crystal & symmetry & functional & result \\
\hline
cubic K2PtBr6 & Fm-3m & r²SCAN+rVV10 & magnetic moment 0.00 μB per atom \\
YSrNaI$_6$ & #163 & DFT-PBE & magnetic moment 0.00 μB per atom \\
PaLiN$_2$ & #225 & DFT-r2SCAN & formation energy -1.34 eV per atom \\
KBS3 & P21/c & DFT-r2SCAN & formation energy -0.82 eV per atom \\
Tl$_3$Sm$_4$Si$_2$ & #65 & the free ion's multiplets & free f ion's effective moment at 300 K 1.6 μB \\
tetragonal bismuth oxide bromide & #129 & r²SCAN+rVV10 & magnetic moment 0.00 μB per atom \\
WCoI$_5$ & #67 & r²SCAN+U+rVV10 & magnetic moment 0.00 μB per atom \\
VLu$_6$Sb$_2$ & #174 & DFT-r2SCAN & largest atomic moment 2.76 μB; magnetisation 0.17 T; size of the spin polarisation at Fermi level 39 %; lead of parallel spins over the best other order 20 meV per magnetic atom \\